DFT results

Mo substituting for Ti at the (131) twin boundary in C54 TiSi2, one solute atom per 0.73 nm², with a the shortest axis and c the longest | PBEsol (remark: not checked against measurements) | Rice-Wang strengthening energy per solute atom (positive = strengthening, negative = embrittling), solute in its most stable site on either fracture surface -0.13 eV
magnesium at the Σ3 (112)[1-10] symmetric tilt grain boundary in fcc iridium, one solute atom per 0.72 nm² | RPBE (remark: only its sign in r2SCAN was checked against measurements) | Rice-Wang strengthening energy per solute atom (positive = strengthening, negative = embrittling), solute in its most stable site on either fracture surface -1.06 eV
Ar at the fcc Cu Σ17(410)[001] symmetric tilt grain boundary, one solute atom per 0.79 nm² | PBEsol (remark: only its sign in r2SCAN was checked against measurements) | change in Griffith work of interfacial separation per solute atom (Rice-Wang, negative if embrittling), solute kept at the site where cleavage finds it -3.32 eV
Cu at the coherent Ir(111)/Ru(0001) interface, one solute atom per 0.77 nm², matched at 1:1 surface cells, rotated by 0°, Ru strained by 0.5% and 0.5% | PBEsol (remark: the same calculation in r2SCAN missed its lab check; an idealized interface, with no sites tried inside the Ru; the conductor would break within itself first) | Δ(2γ_int) per solute atom in the Rice-Wang model, solute on the Ru fracture surface (negative = embrittling) -0.02 eV
arsenic at the Σ9 (114)[1-10] symmetric tilt grain boundary in bcc molybdenum, one solute atom per 0.84 nm² | RPBE (remark: only its sign in r2SCAN was checked against measurements) | Rice-Wang strengthening energy per solute atom (positive = strengthening, negative = embrittling), solute in its most stable site on either fracture surface -1.64 eV
B at the coincidence interface of Cu(111) with Si-terminated 3C-SiC(111), one solute atom per 0.72 nm², matched at 13:9 surface cells, rotated by 13.9°, SiC strained by -1.4% and -1.4% | RPBE (remark: the same calculation in r2SCAN missed its lab check; an idealized interface, with no sites tried inside the SiC; the conductor would break within itself first) | Δ(2γ_int) per solute atom in the Rice-Wang model, solute on the Cu fracture surface (negative = embrittling) 0.67 eV
C occupying Si sites at the coincidence-lattice interface of tetragonal WSi2(110) against N-terminated TiN(111), one solute atom per 0.71 nm², matched at 4:9 surface cells, rotated by 0.2°, TiN strained by 1.2% and 0.4% | RPBE (remark: the same calculation in r2SCAN missed its lab check; an idealized interface, with no sites tried inside the TiN; the fracture surfaces are metastable) | Rice-Wang change in cleavage work per impurity atom (negative when embrittling), impurity left on the TiN side of the cleaved interface 0.87 eV
Ru substituting for Al at the Σ3 (112)[1-10] symmetric tilt grain boundary in L12 Al3Sc, one solute atom per 1.64 nm² | RPBE (remark: not checked against measurements; the cut leaves faces that lie above the crystal's plain ones) | change in Griffith work of interfacial separation per solute atom (Rice-Wang, negative if embrittling), solute kept at the site where cleavage finds it 1.29 eV
interfacial P in the Ru(0001)/two-layer graphene coincidence supercell, one solute atom per 0.82 nm², matched at 13:16 surface cells, rotated by 13.9°, graphene strained by -1% and -1% | RPBE+D4 (remark: the same calculation in r2SCAN missed its lab check; an idealized interface, with no sites tried inside the graphene; its dispersion energy is unsure; its electronic state is unsure) | Rice-Wang strengthening potency per solute atom for solute remaining on graphene after fracture (negative for an embrittler) 5.55 eV
hcp Ru (10-11)[1-210] symmetric tilt grain boundary containing Ar, one solute atom per 0.66 nm² | RPBE (remark: only its sign in r2SCAN was checked against measurements) | change in Griffith work of interfacial separation per solute atom (Rice-Wang, negative if embrittling), solute kept at the site where cleavage finds it -6.82 eV
V at the coincidence boundary between Mo (001) and TiN (001), one solute atom per 0.79 nm², matched at 8:9 surface cells, rotated by 45°, TiN strained by -0.7% and -0.7% | r2SCAN (remark: this method missed its lab check; an idealized interface, with no sites tried inside the TiN) | Rice-Wang change in cleavage work per impurity atom (negative when embrittling), impurity left on the TiN side of the cleaved interface 3.41 eV | ΔW_sep (solute on the TiN fracture surface) 0.69 J/m^2
C interstitial at the (112)[1-10] symmetric tilt GB in C11b WSi2, one solute atom per 0.82 nm² | RPBE (remark: not checked against measurements) | Rice-Wang strengthening energy per solute atom (positive = strengthening, negative = embrittling), solute in its most stable site on either fracture surface -1.30 eV
Sn substituting for Ru at the Σ3 (111)[1-10] symmetric tilt grain boundary in CsCl-type RuAl, one solute atom per 0.62 nm² | RPBE (remark: not checked against measurements; a lower, rearranged form isn't counted; may depend strongly on the coverage; the fracture surfaces are metastable) | Rice-Wang strengthening energy per solute atom (positive = strengthening, negative = embrittling), solute in its most stable site on either fracture surface -3.31 eV
Ru at the coincidence interface of Rh(111) with N-terminated TiN(111), one solute atom per 1.00 nm², matched at 16:13 surface cells, rotated by 13.9°, TiN strained by -0.4% and -0.4% | r2SCAN (remark: this method missed its lab check; an idealized interface, with no sites tried inside the TiN; the host has moments that may be an artifact) | Rice-Wang change in cleavage work per impurity atom (negative when embrittling), impurity left on the TiN side of the cleaved interface 0.96 eV | ΔW_sep (solute on the TiN fracture surface) 0.15 J/m^2
Mn occupying Si sites at the coincidence-lattice interface of tetragonal MoSi2(110) against N-terminated TiN(111), one solute atom per 0.71 nm², matched at 4:9 surface cells, rotated by 0.1°, TiN strained by 0.9% and 0.6% | RPBE (remark: the same calculation in r2SCAN missed its lab check; an idealized interface, with no sites tried inside the TiN; the host has moments that may be an artifact; the fracture surfaces are metastable) | Rice-Wang change in cleavage work per impurity atom (negative when embrittling), impurity left on the MoSi2 side of the cleaved interface 0.06 eV
fcc Rh symmetric tilt Σ5 (310)/[001] GB with Pt solute, one solute atom per 0.91 nm² | RPBE (remark: only its sign in r2SCAN was checked against measurements) | change in Griffith work of interfacial separation per solute atom (Rice-Wang, negative if embrittling), solute kept at the site where cleavage finds it -0.14 eV
H at the coincidence interface of Ir(111) with β-Si3N4(0001), one solute atom per 1.60 nm², matched at 25:3 surface cells, rotated by 30°, Si3N4 strained by 3.2% and 3.2% | RPBE (remark: the same calculation in r2SCAN missed its lab check; an idealized interface, with no sites tried inside the Si3N4; the fracture surfaces are metastable; includes a transfer of charge that parted faces wouldn't have) | Rice-Wang change in cleavage work per impurity atom (negative when embrittling), impurity left on the Si3N4 side of the cleaved interface -0.06 eV
Cu segregated to the coincidence interface between Rh(111) and N-terminated wurtzite AlN(000-1), one solute atom per 0.75 nm², matched at 4:3 surface cells, rotated by 30°, AlN strained by -0.1% and -0.1% | RPBE (remark: the same calculation in r2SCAN missed its lab check; an idealized interface, with no sites tried inside the AlN; includes a transfer of charge that parted faces wouldn't have) | Rice-Wang change in cleavage work per impurity atom (negative when embrittling), impurity left on the AlN side of the cleaved interface -0.06 eV
Pt at the coincidence interface between Ru(0001) and bcc Ta(110), one solute atom per 0.76 nm², matched at 6:5 surface cells, rotated by 19.5°, Ta strained by 0.2% and -1.8% | RPBE (remark: the same calculation in r2SCAN missed its lab check; an idealized interface, with no sites tried inside the Ta; the conductor would break within itself first) | Δ(2γ_int) per solute atom in the Rice-Wang model, solute on the Ru fracture surface (negative = embrittling) -0.23 eV
W-for-Ru substitution at the CSL interface of RuAl(110) and TiN(111) (N-terminated), one solute atom per 1.64 nm², matched at 13:21 surface cells, rotated by 11.3°, TiN strained by 1.7% and -1.2% | r2SCAN (remark: this method missed its lab check; an idealized interface, with no sites tried inside the TiN; the host has moments that may be an artifact) | Rice-Wang change in cleavage work per impurity atom (negative when embrittling), impurity left on the TiN side of the cleaved interface -0.07 eV | ΔW_sep (solute on the TiN fracture surface) -0.01 J/m^2
Ti on a Co site at the Σ5 (310)[001] symmetric tilt grain boundary of CaF2-type CoSi2, one solute atom per 0.89 nm² | RPBE (remark: not checked against measurements; a lower, rearranged form isn't counted; the host has moments that may be an artifact; the fracture surfaces are metastable) | Rice-Wang strengthening energy per solute atom (positive = strengthening, negative = embrittling), solute in its most stable site on either fracture surface -0.66 eV
Sb substituting for Si at the coincidence interface of C54 TiSi2(001) with two sheets of graphene, one solute atom per 0.59 nm², matched at 1:4 surface cells, rotated by 0.1°, graphene strained by -2.8% and -3.4%, with a the shortest axis and c the longest | r²SCAN+rVV10 (remark: the same calculation in r2SCAN missed its lab check; an idealized interface, with no sites tried inside the graphene; the fracture surfaces are metastable) | Rice-Wang change in cleavage work per impurity atom (negative when embrittling), impurity left on the TiSi2 side of the cleaved interface -0.15 eV | ΔW_sep (solute on the TiSi2 fracture surface) -0.04 J/m^2
B at the Σ5 (001) twist grain boundary in bcc W, one solute atom per 1.00 nm² | RPBE (remark: only its sign in r2SCAN was checked against measurements) | Rice-Wang strengthening energy per solute atom (positive = strengthening, negative = embrittling), solute in its most stable site on either fracture surface 0.34 eV
Ru at the coincidence interface of Cu(111) with two sheets of 2H-MoS2, one solute atom per 1.04 nm², matched at 19:12 surface cells, rotated by 6.6°, MoS2 strained by -0.2% and -0.2% | RPBE+D4 (remark: the same calculation in r2SCAN missed its lab check; an idealized interface, with no sites tried inside the MoS2; includes a transfer of charge that parted faces wouldn't have) | Rice-Wang change in cleavage work per impurity atom (negative when embrittling), impurity left on the MoS2 side of the cleaved interface 3.08 eV
P segregated to the coincidence interface between Ir(111) and N-terminated wurtzite AlN(000-1), one solute atom per 0.77 nm², matched at 4:3 surface cells, rotated by 30°, AlN strained by 1% and 1% | PBEsol (remark: the same calculation in r2SCAN missed its lab check; an idealized interface, with no sites tried inside the AlN; the fracture surfaces are metastable; includes a transfer of charge that parted faces wouldn't have) | Rice-Wang change in cleavage work per impurity atom (negative when embrittling), impurity left on the AlN side of the cleaved interface -2.14 eV
substitutional Ta at the Al site of the Σ5 (310)[001] symmetric tilt grain boundary in CsCl-type RhAl, one solute atom per 0.84 nm² | r2SCAN (remark: not checked against measurements) | Rice-Wang strengthening energy per solute atom (positive = strengthening, negative = embrittling), solute in its most stable site on either fracture surface -0.04 eV | change in ideal work of separation per area, solute in its most stable free-surface site on either side -0.01 J/m^2 | surface binding energy of the solute with respect to a substitutional site in bulk RhAl, most stable site on either fracture surface, negative for binding -1.11 eV
interstitial C at the coincidence interface of C54 TiSi2(001) with N-terminated wurtzite AlN(000-1), one solute atom per 0.79 nm², matched at 4:9 surface cells, rotated by 0.1°, AlN strained by 2.5% and 1.9%, with a the shortest axis and c the longest | PBEsol (remark: the same calculation in r2SCAN missed its lab check; an idealized interface, with no sites tried inside the AlN; the fracture surfaces are metastable; the conductor would break within itself first; includes a transfer of charge that parted faces wouldn't have) | Rice-Wang change in cleavage work per impurity atom (negative when embrittling), impurity left on the AlN side of the cleaved interface -1.77 eV
F at the Ru(0001)/TiN(111) coincidence interface with N-terminated TiN, one solute atom per 1.01 nm², matched at 16:13 surface cells, rotated by 13.9°, TiN strained by 0.3% and 0.3% | PBEsol (remark: the same calculation in r2SCAN missed its lab check; an idealized interface, with no sites tried inside the TiN) | Rice-Wang change in cleavage work per impurity atom (negative when embrittling), impurity left on the TiN side of the cleaved interface -3.30 eV
substitutional Ti at the Ni site of the Σ5 (210)[001] symmetric tilt grain boundary in CsCl-type NiAl, one solute atom per 0.73 nm² | r2SCAN (remark: not checked against measurements; the host has moments that may be an artifact) | Rice-Wang strengthening energy per solute atom (positive = strengthening, negative = embrittling), solute in its most stable site on either fracture surface -0.79 eV | change in ideal work of separation per area, solute in its most stable free-surface site on either side -0.17 J/m^2 | surface binding energy of the solute with respect to a substitutional site in bulk NiAl, most stable site on either fracture surface, negative for binding -1.88 eV
Ni occupying Cu sites at the (211) twin boundary of θ-CuAl2, one solute atom per 0.74 nm² | r2SCAN (remark: not checked against measurements) | Rice-Wang strengthening energy per solute atom (positive = strengthening, negative = embrittling), solute in its most stable site on either fracture surface 0.04 eV | change in ideal work of separation per area, solute in its most stable free-surface site on either side 0.01 J/m^2 | surface binding energy of the solute with respect to a substitutional site in bulk CuAl2, most stable site on either fracture surface, negative for binding -0.14 eV
Co_Si at the coincidence-site interface between C54 TiSi2(001) and 3C-SiC(111) terminated by Si, one solute atom per 0.59 nm², matched at 3:7 surface cells, rotated by 10.7°, SiC strained by 1.6% and 1%, with a the shortest axis and c the longest | PBEsol (remark: the same calculation in r2SCAN missed its lab check; an idealized interface, with no sites tried inside the SiC) | Rice-Wang change in cleavage work per impurity atom (negative when embrittling), impurity left on the TiSi2 side of the cleaved interface 0.26 eV
Ti in place of Si at the coincidence phase boundary where Si-terminated CoSi2(111) meets Si-terminated 3C-SiC(111), one solute atom per 1.10 nm², matched at 9:13 surface cells, rotated by 13.9°, SiC strained by 1.5% and 1.5% | RPBE (remark: the same calculation in r2SCAN missed its lab check; an idealized interface, with no sites tried inside the SiC) | Rice-Wang change in cleavage work per impurity atom (negative when embrittling), impurity left on the CoSi2 side of the cleaved interface 0.22 eV